Formula; Symmetry; Case; Theory; Remark; WF [eV]
MgNi2Al; Fm-3m; (110) surface, 6.2 Å film; DFT (PBEsol); -; 4.4
tetragonal Fe5Pt2Pd2Ni; P4mm, No. 99; (1 1 0) slab, 5.6 Å thick layer; DFT (PBEsol); -; 4.9
rhombohedral Sc4Rh2NiGa; R-3m, No. 166; (10-10) slab, 5.2 Å thick layer; hybrid DFT (HSE06); -; 3.3
trigonal La3GeS2; P-3m1, No. 164; (11-20) slab, 10.6 Å thick layer; r²SCAN+SOC; -; 2.8
Mg2MnI6; -; V(Mg)^0 center in a sheet, periodic cell with 36 atoms; vdW-DF-C09; -; 5.8
tetragonal Pt3Zn2; P4/mmm, No. 123; (1 1 0) slab, 6.0 Å thick layer; DFT (r2SCAN); -; 5.1
MgSc3Zn; -; thin film exposing the (010) face, ~10 Å thick ({001} of the parent tetragonal lattice), outermost Sc replaced by Lu; r²SCAN-L; -; 3.3
monoclinic AuHgS; C2/m, No. 12; (0 0 1) slab, 19.4 Å thick layer; EV93; -; 4.2
tetragonal NiPt; I41/amd, No. 141; (0 0 1) slab, 9.5 Å thick layer; DFT (r2SCAN); doubtful; 5.3
triclinic Ti2TaNb3; P-1, No. 2; (0 1 0) slab, 16.0 Å thick layer; DFT (r2SCAN); -; 3.7
trigonal In2AlPAs2; P-3m1, No. 164; (10-10) slab, 13.4 Å thick layer; DFT (PBEsol); -; 4.5
tetragonal TiCuGeSi; P4/nmm, No. 129; (1 0 0) slab, 10.8 Å thick layer; DFT (PBEsol); -; 4.6
tetragonal NpNi2Ge2; I4/mmm, No. 139; (1 0 0) slab, 6.0 Å thick layer; PBEsol+SOC; "not the ground state; doubtful"; 4.0
Nb2FePd; P4/mmm; (110) surface, 4.0 Å film; DFT (PBEsol); -; 4.3
orthorhombic TaVWSi6; Fmm2, No. 42; (0 1 0) slab, 7.9 Å thick layer; hybrid DFT (HSE06); -; 4.3
monoclinic TaMo10; C2/m, No. 12; (1 0 0) slab, 5.6 Å thick layer; vdW-DF-C09; -; 3.4
rhombohedral LaAg2Zn; R-3m, No. 166; (10-10) slab, 7.9 Å thick layer; DFT-LDA; doubtful: the cells may differ in a second way, such as a distortion that only some of them made, so their differences needn't come from the stated change; 3.6
SrTl; -; thin film exposing the (110) face, roughly 8 Å in thickness, outermost Sr sites occupied by Li; DFT (r2SCAN); -; 3.4
trigonal VWAl; P3m1, No. 156; (11-20) slab, 8.7 Å thick layer; DFT (r2SCAN); -; 4.5
monoclinic Ba4SrAu; P21/m, No. 11; (0 1 0) slab, 4.2 Å thick layer; DFT (PBEsol); -; 2.3
TaSn2S4Se2; C2/m; sheet, 1 layer; HSE06+D3(BJ); -; 5.4
W7Ag; Cmmm; (100) surface, 7.9 Å film; DFT (PBEsol); -; 4.3
Ba5Mg4Ga; -; thin film exposing the (110) face, thickness ≈ 9 Å, indexed as {110} in the underlying cubic cell; DFT (PBEsol); -; 2.6
V6Mo; -; thin film exposing the (100) face, thickness ≈ 9 Å, indexed as {332} in the underlying cubic cell; DFT (r2SCAN); -; 3.9